DFT results

According to HSE06, Ga3Zn3Cd2 (space group R32, no. 155) has a volume of 18.6 Å³ per atom.